DFT results

| compound | symmetry | theory | size of the spin moment per iridium atom with spin-orbit interaction included [μB] | total spin magnetic moment with spin-orbit coupling [μB per formula unit] |
|---|---|---|---|---|
| IrPaRbO₆ | Imma | r2SCAN | 0.85 | 0.08 |